DFT-r2SCAN gives interstitial O at the metastable form of the coincidence interface of tetragonal MoSi2(110) with O-terminated α-quartz SiO2(0001) (lowest-energy interstitial site, 1 solute per 1.59 nm², 9:7 surface-cell coincidence, twist 19°, SiO<sub>2</sub> strain 4.4% and 4%) (remark: not checked against measurements; an idealized interface, with no sites tried inside the SiO2; the partner has distorted; the clean interface may be only metastable; the host has moments that may be an artifact) an energy change on segregation from an interstitial site in bulk MoSi<sub>2</sub> (negative if energetically favourable) of -5.34 eV.